Calculated properties

Q: What does r²SCAN give for CsY2TlSe4 (space group P-6m2) (-0.5% uniaxial strain along [0001])?
A: The computed E_g (direct) is 2.757 eV.

Task: estimate the GGA-PBEsol result for 4H-ZnS.
Answer: minimum optical phonon frequency ω_min at the Γ point (imaginary modes negative) 56.91 1/cm, directionally averaged lattice thermal conductivity κ_L at 300 K 34.68 W/m-K, phonon thermal conductivity κ_ph in the plane normal to c at 300 K 35.21 W/m-K, lattice contribution to the c-axis thermal conductivity at 300 K 33.63 W/m-K and Tr(κ_L)/3 at 300 K with zero isotopic mass variance 39.16 W/m-K
In experiments on ZnS (phase not stated), the thermal conductivity is 27 W/(m K) (grade ZnS(m)) and the thermal conductivity is 27.2 W/(m K) (293 K). In experiments on ZnS (wurtzite, P63mc), the thermal conductivity is 27 W/(m K) (in the basal plane).